Calculated properties

We ran SCAN0 on Cs<sub>4</sub>In<sub>2</sub>SeCl<sub>9</sub> (space group Cm) (closely spaced dopants) (remark: doubtful: it includes the strain energy of another functional's geometry) and found that its interaction energy of the pair (negative for attraction) is -2.254 eV.

We ran HSE06 on Pt<sub>4</sub>LiCu<sub>11</sub> (space group Amm2) (closely spaced dopants) (remark: doubtful: it includes the strain energy of another functional's geometry) and found that its interaction energy of the pair (negative for attraction) is 0.047 eV.

We ran HSE06 on Cd<sub>9</sub>SnSe<sub>8</sub> (space group Cm) (closely spaced dopants) (remark: doubtful: it includes the strain energy of another functional's geometry) and found that its interaction energy of the pair (negative for attraction) is -1.867 eV.

We ran optB88-vdW on W<sub>8</sub>Ge<sub>2</sub>GaSi<sub>13</sub> (space group Imm2) (two widely spaced dopants) (remark: doubtful: it includes the strain energy of another functional's geometry) and found that its interaction energy of the pair (negative for attraction) is 0.271 eV.

We ran MACE-MPA-0 (machine-learned potential) on Sr<sub>9</sub>Al<sub>8</sub>SnSi<sub>18</sub> (space group C2/m) (two widely spaced dopants) and found that its interaction energy of the pair (negative for attraction) is 0.052 eV.

When Cd<sub>9</sub>Al<sub>2</sub>Zn<sub>13</sub>O<sub>24</sub> (space group Cm) (closely spaced dopants) is calculated with LDA (remark: doubtful: it includes the strain energy of another functional's geometry), the interaction energy of the pair (negative for attraction) is 0.827 eV.

We ran vdW-DF3-opt1 on Ir<sub>4</sub>ZnSn<sub>7</sub> (space group Fd-3m) (two widely spaced dopants) (remark: doubtful: it includes the strain energy of another functional's geometry) and found that its interaction energy of the pair (negative for attraction) is 0.038 eV.

We ran HSE12s on Ir4SeO7 (space group R-3) (close pair) (remark: doubtful: it includes the strain energy of another functional's geometry) and found that its interaction energy of the pair (negative for attraction) is -0.500 eV.

When Ca<sub>3</sub>Ti<sub>5</sub>SbO<sub>12</sub> (space group Cm) (middle dopant–dopant configuration) is calculated with HSE06 (remark: doubtful: it includes the strain energy of another functional's geometry), the interaction energy of the pair (negative for attraction) is 0.390 eV.

We ran r2SCAN+SOC on Cu<sub>4</sub>Hg<sub>2</sub>Sn<sub>2</sub>Te<sub>7</sub>I (space group P1) (middle dopant–dopant configuration) (remark: doubtful: it includes the strain energy of another functional's geometry) and found that its interaction energy of the pair (negative for attraction) is -0.163 eV.

When PdPt<sub>11</sub>Te<sub>6</sub> (space group P1) (closely spaced dopants) is calculated with PBEsol (remark: doubtful: the cells may differ in a second way, such as a distortion that only some of them made, so their differences needn't come from the stated change), the interaction energy of the pair (negative for attraction) is 0.165 eV.

When Cs3Y3Zn3BiSe8 (space group Cmcm) (far pair) is calculated with PET-MAD-S 1.6 (machine-learned potential) (remark: doubtful: the cell, or its vacuum, may be too small for this result), the interaction energy of the pair (negative for attraction) is -0.015 eV.

We ran r2SCAN+D3(BJ) on Mg<sub>5</sub>SbZn<sub>3</sub>S<sub>9</sub> (space group P1) (two widely spaced dopants) (remark: doubtful: it includes the strain energy of another functional's geometry) and found that its interaction energy of the pair (negative for attraction) is -0.052 eV.

We ran r2SCAN on Mg<sub>7</sub>BeC<sub>16</sub> (space group Immm) (middle dopant–dopant configuration) and found that its interaction energy of the pair (negative for attraction) is -0.280 eV.

We ran GFN1-xTB (tight binding) on Ti<sub>8</sub>Nb<sub>2</sub>C<sub>7</sub>N (space group Cc) (two widely spaced dopants) and found that its interaction energy of the pair (negative for attraction) is 0.024 eV.

When Ta<sub>8</sub>VN<sub>9</sub> (space group R3m) (two widely spaced dopants) is calculated with PBEsol (remark: doubtful: the cell, or its vacuum, may be too small for this result), the interaction energy of the pair (negative for attraction) is -0.031 eV.

When Zr<sub>8</sub>Zn<sub>7</sub>Cu (space group Fd-3m) (two widely spaced dopants) is calculated with r2SCAN+SOC (remark: doubtful), the interaction energy of the pair (negative for attraction) is 0.085 eV.

We ran LDA on La6Cu3Zn10In2Ga9 (space group P2) (far pair) (remark: doubtful: it includes the strain energy of another functional's geometry) and found that its interaction energy of the pair (negative for attraction) is 0.222 eV.

We ran SG4 on Al<sub>2</sub>In<sub>13</sub>Ga<sub>9</sub>Se<sub>24</sub> (space group P3) (two widely spaced dopants) (remark: doubtful: it includes the strain energy of another functional's geometry) and found that its interaction energy of the pair (negative for attraction) is -0.072 eV.

We ran PET-OMat-S (machine-learned potential) on Y<sub>7</sub>AuO<sub>12</sub> (space group P1) (middle dopant–dopant configuration) and found that its interaction energy of the pair (negative for attraction) is -1.438 eV.

When Y<sub>4</sub>Hf<sub>4</sub>Zn<sub>7</sub>Cd (space group I4/mmm) (closely spaced dopants) is calculated with CHGNet 0.3.0 (machine-learned potential), the interaction energy of the pair (negative for attraction) is -0.039 eV.

When Pt<sub>9</sub>Ge<sub>5</sub>As (space group Pm) (closely spaced dopants) is calculated with r2SCAN (remark: doubtful), the interaction energy of the pair (negative for attraction) is 0.055 eV.

When Si10C9Br (space group Cm) (close pair) is calculated with LDA (remark: doubtful: it includes the strain energy of another functional's geometry), the interaction energy of the pair (negative for attraction) is -0.753 eV.

When In6ReSe7 (space group P1, No. 1) (middle one of the dopant pairs) is calculated with HSE06 (remark: doubtful: it includes the strain energy of another functional's geometry), the interaction energy of the pair (negative for attraction) is 0.029 eV.

We ran LDA on Ba<sub>3</sub>Mn<sub>3</sub>Zn<sub>3</sub>Se<sub>8</sub>S (space group P1) (middle dopant–dopant configuration) (remark: not the ground state; doubtful: it includes the strain energy of another functional's geometry) and found that its interaction energy of the pair (negative for attraction) is 0.025 eV.

We ran LDA on In<sub>3</sub>Ga<sub>9</sub>Al<sub>12</sub>Ge<sub>2</sub>As<sub>22</sub> (space group Cm) (two widely spaced dopants) (remark: doubtful: it includes the strain energy of another functional's geometry) and found that its interaction energy of the pair (negative for attraction) is -0.561 eV.

We ran mBEEF on Ti<sub>2</sub>TaNbAl<sub>10</sub>Hg<sub>2</sub> (space group Pmm2) (closely spaced dopants) (remark: doubtful: it includes the strain energy of another functional's geometry) and found that its interaction energy of the pair (negative for attraction) is -0.777 eV.

We ran AM05 on Pd<sub>7</sub>WAl<sub>16</sub> (space group Fmmm) (closely spaced dopants) (remark: doubtful: it includes the strain energy of another functional's geometry) and found that its interaction energy of the pair (negative for attraction) is -0.576 eV.

When Be<sub>3</sub>Cd<sub>12</sub>As<sub>2</sub>Se<sub>13</sub> (space group P1) (closely spaced dopants) is calculated with LDA (remark: doubtful: it includes the strain energy of another functional's geometry), the interaction energy of the pair (negative for attraction) is -0.996 eV.

When Zn4In4PO9 (space group Cm) (far pair) is calculated with PBEsol+D3(BJ) (remark: doubtful: it includes the strain energy of another functional's geometry), the interaction energy of the pair (negative for attraction) is -0.705 eV.

When Ga<sub>11</sub>GeSe<sub>6</sub>S<sub>6</sub> (space group P3) (middle dopant–dopant configuration) is calculated with MACE-MPA-0+D3(BJ) (machine-learned potential) (remark: doubtful), the interaction energy of the pair (negative for attraction) is 0.107 eV.

We ran PBEsol on Pd8Al7Ir (space group P1) (close pair) and found that its interaction energy of the pair (negative for attraction) is -0.838 eV.